First-principles data

[r2SCAN with HSE06 band edges] TiHfO4 [No. 88], F atom occupying an O lattice site (remark: further charges may be stable): no-phonon line energy for hole trapping by the defect in charge state 0 = 3.79 eV, relaxation energy for hole capture in charge state 0 = 0.87 eV, ⟨ħω⟩ (h⁺ capture, initial q = 0) = 76 meV, lower-bound Huang-Rhys factor for capture of a hole by the defect with charge 0 = 11.6, classical barrier ΔEb for non-radiative hole capture in the 0 charge state = 2.43 eV, luminescence band maximum for radiative capture of a hole by the defect with charge 0 = 2.91 eV
[HSE06] Sr3ZnNb2O9 [P-3m1], (10-11) surface, ending in half a plane of ZnO2 over SrO, from the bulk band edges: ionization energy = 6.6 eV